Computed values

Calculations on an O vacancy (charge +1; the missing O was bonded to 1 In, 1 Ga and 2 Zn; nearest metals Ga at 1.8 Å, Zn at 1.9 Å, In at 2.5 Å, Zn at 2.8 Å and Ga at 3.6 Å) in amorphous InGaZnO4 (cooled at 3 K/ps) with HSE06 (remark: not checked against measurements; a learned potential made the glass; it may ionize in a larger cell) yield an energy relative to the mean of the two neighbouring charge states (positive if this form is never stable) of 0.63 eV.